Simulation summary

amorphous In-Ga oxide (In:Ga = 1:5), Ga atom (bonded to 5 O; 3.08 Å from the defect) at interstitial H (charge -1; as H on metal; nearest metals Ga at 1.6 Å, Ga at 1.7 Å, Ga at 2.7 Å, Ga at 3.1 Å and Ga at 3.1 Å) / DFT (r2SCAN) (remark: such values missed their lab check; a learned potential made the glass; usually not the lowest form at this charge) / ⁷¹Ga quadrupole coupling constant (C_Q) -5.6 MHz / electric-field-gradient (EFG) asymmetry η 0.40
amorphous In-Ga-Zn oxide (In:Ga:Zn = 1:4:1), Ga atom (bonded to 5 O; 3.74 Å from the defect) at an O vacancy (charge 0; the missing O was bonded to 1 In, 1 Ga and 1 Zn; nearest metals Ga at 1.5 Å, In at 1.6 Å, Zn at 2.2 Å, Ga at 3.3 Å and Ga at 3.6 Å) / LAK on r2SCAN geometries (remark: such values missed their lab check; a learned potential made the glass) / ⁷¹Ga quadrupole coupling constant (C_Q) -9.7 MHz
amorphous GaZnO_x (Ga/Zn = 2/1), Ga atom (bonded to 4 O and 1 H; to 4 O without the defect; 1.94 Å from the defect) at an O vacancy with two H 3.4 and 5.8 Å away (charge +2; as one H on metal and a hydroxyl; the missing O was bonded to 2 Ga and 1 Zn; the metals nearest to the vacant site are Ga at 1.7 Å, Ga at 2.0 Å, Zn at 2.2 Å, Ga at 3.3 Å and Zn at 3.4 Å) / DFT (r2SCAN) (remark: such values missed their lab check; a learned potential made the glass; includes a lasting rearrangement of the glass; the sign means little, as η is near 1) / ⁷¹Ga quadrupole coupling constant (C_Q) 14.4 MHz / electric-field-gradient (EFG) asymmetry η 0.92
amorphous InGaO_x (In/Ga = 1/2), Ga atom (bonded to 5 O; to 4 O without the defect; 3.08 Å from the defect) at an O vacancy (charge +2; the missing O was bonded to 2 Ga; nearest metals Ga at 1.9 Å, Ga at 2.7 Å, Ga at 2.8 Å, In at 2.8 Å and Ga at 3.1 Å) / HSE06 on r2SCAN geometries (remark: such values missed their lab check; a learned potential made the glass) / ⁷¹Ga quadrupole coupling constant (C_Q) -9.5 MHz